Task: estimate the GGA-PBEsol result for Sn2GeSi (space group P-4m2).
Answer: volume 28 Å³ per atom